Q: What does r2SCAN+rVV10 give for the reaction HfCl4 → HfCl3* + Cl* at a full inhibitor layer of aniline (bound by aniline → C6H6N* + ½ H2; 3.9 per nm²), less one molecule per cell, on clean c-TaN(100), distorted (A = 1.54 nm² per cell) (remark: its electronic state is in doubt; the ideal slab's distortion is peculiar to this cell)?
A: The net Bader charge of the reacting Hf atom at the TS is 2.19 e and the net Bader charge of the reacting Cl atom at the TS is -0.69 e.

Q: What does r2SCAN+rVV10 give for the reaction HfI4 → HfI3* + I* at a full inhibitor layer of butanethiol (bound by BuSH → C4H9S* + ½ H2; 6.1 per nm²), less one molecule per cell, on clean tungsten (110) surface (A = 1.48 nm² per cell) (remark: the inhibitors move aside, over an unknown barrier; the reference layer relaxed to a lower form)?
A: The net Bader charge of the reacting Hf atom at the TS is 1.72 e and the net Bader charge of the reacting I atom at the TS is -0.36 e.